Computed values

When [Fe(C$_{2}$H$_{7}$O$_{7}$P$_{2}$)(H$_{2}$O)$_{5}$]+ in aqueous media (octahedral, quintet, ligand bound by 1 phosphoryl O, protonated at alcohol O and phosphoryl O ×3; ligand, in any protonation state: 1-hydroxyethane-1,1-diphosphonate) is calculated with B3LYP-D4/C-PCM with 12 explicit outer waters, the mean bond length from Fe to the ligand's phosphoryl O is 2.006 Å, the mean bond length from Fe to water is 2.190 Å, the number of hydrogen bonds donated to the outer waters is 9 and the number of hydrogen bonds accepted from the outer waters is 5.